Simulation summary

| Compound | Space group | System | Theory | Remark | Result |
|---|---|---|---|---|---|
| SiH2Br2(ads) on W(110) | - | - | rev-vdW-DF2 | this method missed its lab check on binding energies; some starts fell apart, so it may be short-lived | Gibbs free energy change on adsorption (harmonic) at 200 °C and 10 Pa -1.61 eV; Gibbs free energy change on adsorption (harmonic) at 300 °C and 10 Pa -1.35 eV; Gibbs free energy change on adsorption (harmonic) at 400 °C and 10 Pa -1.09 eV |
| dissociation of TiI2* into TiI* and I* on the Si-terminated TiSi(210) surface (lattice parameters b < c < a) | - | - | rev-vdW-DF2 | this method puts whole depositions too far uphill | ΔEr (each adsorbed species calculated separately) 0.98 eV |
| clean (0001) surface of ruthenium | - | reaction Ru(EtCp)2 → C14H17Ru* + H* (by C-H scission; Ru(EtCp)2 = bis(ethylcyclopentadienyl)ruthenium) at a full inhibitor layer of butanethiol (bound by BuSH → C4H9S* + ½ H2; 5.7 per nm²), less one molecule per cell,, 1.57 nm² supercell | r2SCAN+rVV10 | an unconfirmed saddle | Bader net atomic charge of the reacting Ru at the saddle point 0.10 e; Bader net atomic charge of the reacting C at the saddle point -0.16 e; Bader net atomic charge of the reacting H at the saddle point -0.05 e |
| the gas-phase dissociative electron attachment e⁻ + SiF2(NH2) → SiF2 + NH2⁻ | - | - | CCSD(T)//ωB97X-D3(BJ) | not checked against measurements | 0 K thermochemical limit for the reaction 1.80 eV |
| CHC adlayer on Si-terminated C54-TiSi2(111) | - | surface cell area 1.36 nm² | r2SCAN+rVV10//rev-vdW-DF2 | not checked against measurements | E_f per adsorbate at 0.7 nm⁻² (average, referenced to CH4(g) and H2(g)) 3.32 eV; E_f per adsorbate at 2.9 nm⁻² (average, referenced to CH4(g) and H2(g)) 3.30 eV |
| Si(001)-(2×1) surface terminated with chlorine except at the reaction site | - | band of the bend of SiH bonded to three Si (2 modes per cell) at the reacting site after the step H2Se(g) → SeH* + H* (at the two atoms of one dimer (bare Si and bare Si)), cell area 2.4 nm² | r2SCAN+rVV10 | not checked against measurements; this method's intensities are noisy on Si and Ge, and weak ones by twofold or more; the product may have lower forms | infrared intensity I⊥ (per cell, field perpendicular to the surface plane) 0.0 km/mol |
| CuZr2Si4 | Cmcm | after r2SCAN structural relaxation, unit cell with c < a < b | r2SCAN + spin-orbit coupling | - | ballistic-limit conductance per cross-sectional area, current crossing the (001) plane 0.353 ×10¹⁵ S/m²; ballistic-limit conductance per cross-sectional area, current crossing the (100) plane 0.397 ×10¹⁵ S/m²; ballistic-limit conductance per cross-sectional area, current crossing the (010) plane 0.168 ×10¹⁵ S/m²; ballistic-limit conductance per cross-sectional area, current crossing the (110) plane 0.396 ×10¹⁵ S/m²; ballistic-limit conductance per cross-sectional area, current crossing the (101) plane 0.334 ×10¹⁵ S/m²; ballistic-limit conductance per cross-sectional area, current crossing the (011) plane 0.353 ×10¹⁵ S/m² |
| Pca2₁ Hf0.5Zr0.5O2 with Al on 12.5% and Ta on 12.5% of the cation sites | - | zero stress, single Hf12Zr12Al4Ta4O64 SQS cell, homogeneous polarization switching with polar and spacer layers interchanged | r2SCAN | not checked against measurements | polarisation switching barrier 8.0 meV per formula unit; ΔE(reversed − initial), same dopant site occupancy 5.3 meV per formula unit; spontaneous polarization Ps (half the switched charge along c) 27.6 μC cm⁻² |
| pair of neutral Sc and Ru atoms in vacuum | - | lowest state found, E_int/Vnn, with Vnn the nuclear repulsion energy | scalar-relativistic r2SCAN | not checked against measurements | V(r)/[Z₁Z₂e²/(4πε₀r)] at a separation of 0.25 Å 0.180; V(r)/[Z₁Z₂e²/(4πε₀r)] at a separation of 0.3 Å 0.144; V(r)/[Z₁Z₂e²/(4πε₀r)] at a separation of 0.35 Å 0.113; V(r)/[Z₁Z₂e²/(4πε₀r)] at a separation of 0.4 Å 0.0901; V(r)/[Z₁Z₂e²/(4πε₀r)] at a separation of 0.45 Å 0.0729; V(r)/[Z₁Z₂e²/(4πε₀r)] at a separation of 0.5 Å 0.0596 |
| reaction Mo(N(CH3)2)2* → Mo(N(CH3)2)* + N(CH3)2* on Mo/N-terminated β-Mo2N(001) | - | - | optB88-vdW//rev-vdW-DF2 | this method puts whole depositions too far uphill | ΔEr (each adsorbed species calculated separately) 0.96 eV |
| non-crystalline In–Ga–Zn oxide with [In]:[Ga]:[Zn] = 5:1:3 | - | O atom (bonded to 2 In, 1 Ga and 1 Zn; 2.93 Å from the defect) at interstitial H (charge -1; as a hydroxyl; nearest metals Zn at 2.3 Å, Zn at 2.6 Å, Zn at 2.6 Å, In at 2.7 Å and Ga at 3.0 Å) | HSE06 on r2SCAN geometries | such values missed their lab check; a learned potential made the glass; it may ionize in a larger cell; metals trap two of the electrons, and in HSE06 such forms are almost never as stable as charge +1; the sign means little, as η is near 1 | ¹⁷O quadrupolar coupling constant C_Q 1.66 MHz |
| hydroxylated ZrO2(-111) in the monoclinic phase, with 4.5 bridging OH/nm² | - | H2O adsorbed on a full inhibitor layer of butylphosphonic acid (bound by BuPO3H2 + OH* → PC4H10O3* + H2O; 4.5 per nm²), 1.33 nm² supercell | r2SCAN+rVV10 | the reference surface relaxed to a lower form | nearest-neighbor distance from the molecule's H to surface O 2.05 Å; Bader charge of the adsorbate -0.01 e |
| amorphous In-Zn oxide (In:Zn = 1:3) | - | Zn atom (bonded to 4 O at 1.94 to 2.02 Å) (the highest in coupling of 3 such), defect-free, quenched sample 4 | r2SCAN with semicore states | such values missed their lab check; a learned potential made the glass | nuclear quadrupole coupling constant C_Q of ⁶⁷Zn 23.0 MHz |
| wurtzite GaN alloyed with La at 16.7% of the cation sites | - | (0001) film, biaxial strain ε = -1%, one quasi-random cation arrangement in a Ga40La8N48 cell | r2SCAN+rVV10 | not checked against measurements | vL along c at constant D 6.93 km s⁻¹ |
| TiN(100) + 1.4 O/nm² (adsorbed on the bare surface) | - | removal of one surface atom as TiO(g), 0.71 nm² surface cell | RPBE//r2SCAN+rVV10 | not checked against measurements; a rebuilt layer, which a real surface needn't reach; an upper bound | energy required for removal at the least strongly held site found, any ligands being taken from the surface 6.21 eV |
| Hf–O scission reaction between HCl and a water-solvated hafnium silicate cluster (HfF3-OSi(OH)3) | - | via initial addition of the incoming ligand to the metal, 1 M etchant as a preformed complex, 3 added explicit waters | ωB97M-V/C-PCM//B3LYP-D4 | this method missed its lab check; the change with temperature is unreliable; the metal has fewer neighbors than in many solids, so may react far more easily than its film; the metal may hold too few waters; ωB97M-V's barriers on metals are below measured ones; forms with a further bridge, which can be much lower, were left out | decadic logarithm of the Eyring–Polanyi rate per bond in s⁻¹ at 80 °C with the pre-formed etchant complex at 1 mol dm⁻³ 8.0 |
| added Sc atom in a-Al2O3 | - | εF = Eg/2, referenced to the VBM | r2SCAN | not checked against measurements; a learned potential made the glass | q of the most stable charge state 3 e |
| pair of neutral Kr and Au atoms in vacuum | - | lowest electronic state found, unrestricted calculation | scalar-relativistic r2SCAN | - | ⟨S**2⟩ at r = 1.4 Å 0.75; ⟨S**2⟩ at r = 1.5 Å 0.76; ⟨S**2⟩ at r = 1.6 Å 0.76; ⟨S**2⟩ at r = 1.8 Å 0.76; ⟨S**2⟩ at r = 2 Å 0.76; ⟨S**2⟩ at r = 2.2 Å 0.76 |
| non-crystalline Si3N4 with 4.3 surface NH2 and 4.3 surface NH per square nanometer | - | reaction W(CO)6 → W(CO)5* + CO, cell footprint 1.16 nm², gas pressure set to 10 Pa | transition-state theory on ωB97M-V//r2SCAN+rVV10 | r2SCAN+rVV10 missed its lab check on sticking probabilities; its edge-sharing tetrahedra may be unusually reactive; one patch of a glass that a learned potential made; the slab has a lower form; with estimated vibrations | Arrhenius activation energy Ea with the adsorbed state as initial state, T = 250 °C 1.37 eV; common logarithm of the forward reaction rate coefficient (per second, from the adsorbed state) at 250 °C -0.9; common logarithm of the rate coefficient for the reverse process (per second) at 250 °C 1.0; log10 of the probability of reaction per gas-surface collision at 250 °C -12.7 |
| antipolar orthorhombic (Pbca) Hf0.5Zr0.5O2 doped with 3.12 cat.% Ca, charge-compensated by oxygen vacancies on 1.56% of the O sites | - | Zr16Hf15CaO63 SQS supercell, one configuration, matched to the polar phase's (111) plane at -3% biaxial strain, own lowest-energy orientation | LDA | not checked against measurements | smallest of the three pseudocubic lattice parameters 4.928 Å; intermediate axis length of the pseudocubic unit cell 4.993 Å; longest pseudocubic axis 5.138 Å |
| SiO2 on Si0.75Ge0.25(001) with the in-plane lattice parameter of the Si0.75Ge0.25 fixed to that of Si | - | Si dangling bond (backed by two Si and one Ge, a model of the Pb1 centre) near the interface, 1.0 Å into the Si0.75Ge0.25 from interface 1, total charge 0, reaction: Si• + HF → Si-F + H | RPBE | one path at one site in one model; an end point may not be fully relaxed; not checked against measurements | final-state energy on the reaction path, measured from the unreacted neutral dangling bond and isolated HF 0.98 eV; ΔE_rxn (separated reactants → separated products) 0.88 eV |
| aqueous conversion of [ScCl(H2O)7]²⁺ (square antiprismatic, singlet) to [ScCl(H2O)5]²⁺ (octahedral, singlet) | - | stoichiometry completed with H₂O(l) | PBE0-D3(BJ)/SMD//B3LYP-D4 with no outer waters | not checked against measurements | standard ΔG at 25 °C -29.2 kJ/mol |
| H-saturated Ge(100)-2×1 (two H per dimer, one on each Ge) | - | band of the C-H stretch of CH2 bonded to C and N (mixed with the symmetric C-H stretch of CH3 bonded to N; antisymmetric C-H stretch of CH2 bonded to C and N; the lower in wavenumber of 2 such; one mode per cell) at the reacting site after the step Ge-H* + Hf(NEtMe)4 → Ge-Hf(NEtMe)3* + HNEtMe, cell area 1.3 nm² | r2SCAN+rVV10 | the product may have lower forms | mean bond distance of the stretching bonds 1.102 Å; Cartesian IFC between the bonded atoms in the bond direction 27.3 eV/Å²; share of the assigned vibration in the band 59 % |
| fcc Rh symmetric tilt Σ5 (310)/[001] GB with Al solute | - | 0.91 nm² per solute atom | PBEsol | the same calculation in r2SCAN missed its lab check | segregation energy at the most stable site, relative to a substitutional site in bulk Rh (negative = favorable segregation) -0.21 eV |